{"compound": "AgBSe2", "space_group": "I-42d", "system": "(110) surface, ending in Se over AgB, from the bulk band edges", "method": "HSE06 hybrid DFT", "ionization energy [eV]": 5.69}